Simulation summary

| Compound | Symmetry | System | Method | Result |
|---|---|---|---|---|
| Co5Al4 | I4/mmm | -4.5% biaxial strain in the (001) plane | MACE-MPA-0 (machine-learned potential) | volume 11.6 A^3/atom |
| Zn2HgBeS3Se | Cm | - | r2SCAN meta-GGA | formation energy per atom -0.74 eV per atom |